Simulation summary

| Crystal | Space group | Case | Method | Remark | Result |
|---|---|---|---|---|---|
| spinel GeCu2O4 | I41/amd | Mn substituting for Cu, 1 in 8 | r2SCAN+rVV10 | not the ground state | net spin moment of the cell 10 μB; largest spin moment on one atom 3.426 μB |
| Nb2LuLaO8 | P2 | Cl incorporated on the O sublattice (Cl_O) (site 1 of 4), site fraction 1/16 | DFT-HSE06 | - | net spin moment of the cell 1 μB; largest spin moment on one atom 0.452 μB |
| InSc3Y2N6 | Pmm2 | neutral missing Sc atom (v_Sc) (site 3 of 3), 24-atom host supercell | DFT-PBEsol | doubtful: the moment doesn't fit the electron count, so bands are partly filled on this k-mesh | net spin moment of the cell 0.676 μB; largest spin moment on one atom 0.215 μB |
| Sr2ZrMnO6 | Fm-3m | N substituting for O, 1 in 24 | HLE16 | not the ground state; doubtful | net spin moment of the cell 11 μB; largest spin moment on one atom 3.375 μB |
| Ba3Fe2O5Br2 | I213 | F substituting for O (4-fold site), 1 in 10 | LDA+U | not the ground state | net spin moment of the cell 19 μB; largest spin moment on one atom 4.177 μB |
| AmOCl | P4/nmm | neutral missing O atom (v_O), 24-atom host supercell | LDA+U | - | net spin moment of the cell 50 μB; largest spin moment on one atom 5.479 μB |
| hexagonal GaN | - | Mo incorporated on the Ga sublattice (Mo_Ga), site fraction 1/18 | DFT-r2SCAN | doubtful: the moment doesn't fit the electron count, so bands are partly filled on this k-mesh | net spin moment of the cell 1.518 μB; largest spin moment on one atom 0.908 μB |
| RuCo2Ni | P3m1 | neutral Ru-on-Co antisite (next to 9 Co and 3 Ni), 36-atom cell | r2SCAN+rVV10 | doubtful | net spin moment of the cell 38.48 μB |
| Bi2Ca2O7 | Imma | Ge incorporated on the Bi sublattice (Ge_Bi) (site 2 of 2), site fraction 1/8 | r2SCAN+rVV10 | - | net spin moment of the cell 1 μB; largest spin moment on one atom 0.190 μB |
| Sn2FeLiO6 | C2/c | Cd incorporated on the Fe sublattice (Cd_Fe), site fraction 1/4 | DFT-PBEsol | not the ground state; doubtful: the cell isn't fully relaxed | net spin moment of the cell 14 μB; largest spin moment on one atom 3.741 μB |
| Cu3N | Pm-3m | Sc incorporated on the Cu sublattice (Sc_Cu), site fraction 1/24 | DFT (LDA) | doubtful: the moment doesn't fit the electron count, so bands are partly filled on this k-mesh | net spin moment of the cell 0.591 μB; largest spin moment on one atom 0.129 μB |
| Pb2RbBr5 | Fmmm | Ga incorporated on the Pb sublattice (Ga_Pb), site fraction 1/8 | DFT-PBEsol | - | net spin moment of the cell 1 μB; largest spin moment on one atom 0.305 μB |
| KH4MnO2Cl3 | P-1 | N substituting for O (site 2 of 2), 1 in 8 | DFT-PBEsol | - | net spin moment of the cell 19 μB; largest spin moment on one atom 4.269 μB |
| CaMnC2O6 | R-3 | La substituting for Ca, 1 in 4 | WC | - | net spin moment of the cell 19 μB; largest spin moment on one atom 4.419 μB |
| GaInSTe | Pm | Bi incorporated on the Te sublattice (Bi_Te) (4-fold site), site fraction 1/8 | SCAN+rVV10 | doubtful: the moment doesn't fit the electron count, so bands are partly filled on this k-mesh | net spin moment of the cell 0.762 μB; largest spin moment on one atom 0.082 μB |
| AlIn3As4 | Amm2 | neutral missing As atom (v_As) (next to 2 Al and 2 In), 32-atom host supercell | DFT-PBEsol | doubtful | net spin moment of the cell 0.083 μB; largest spin moment on one atom 0.009 μB |